HSE06 predicts that the (110) face of Ba8Pt3Pd2 (C2/m) (22.9 Å film) (remark: doubtful: the differences between the cells may be largely numerical noise or rounding) has a work function of 2.2 eV.

r2SCAN gives a (11-20) slab of MgZnIn (about 9 Å thick, with Al for the outermost In) a work function of 4.2 eV.

BEEF-vdW gives the (100) face of VNbO4 (Cmm2) (9.9 Å film) a work function of 4.7 eV.

PBEsol gives the (100) face of Sr2Ag2Ge (C2/c) (9.8 Å film) a work function of 2.4 eV.

r2SCAN predicts that the (100) face of Ca3Pd2Au7 (C2/m) (4.5 Å film) (remark: doubtful) has a work function of 3.9 eV.

r2SCAN gives the (100) face of Ti2Mo3Si3 (Ibam) (9.6 Å film) a work function of 4.0 eV.

HSE06 gives I substituting for Te (site 2 of 2) in a sheet of Mo5S7SeTe2 (25% I) (remark: doubtful) a work function of 4.4 eV.

BEEF-vdW predicts that the (11-20) face of Sr2NiCu (R3m) (8.3 Å film) has a work function of 2.9 eV.

HSE06 predicts that the (110) face of La2Ni (C2/m) (10.5 Å film) has a work function of 2.7 eV.

HSE06 gives the (010) surface of Fe3B (Pnma) (9.8 Å film) (remark: doubtful) a work function of 3.5 eV.

r2SCAN predicts that the (110) face of InSn3Se4 (P4/mmm) (11.8 Å film) has a work function of 4.1 eV.

HISS gives the (100) face of Ca2AlF8 (C2/m) (4.4 Å film) a work function of 8.2 eV.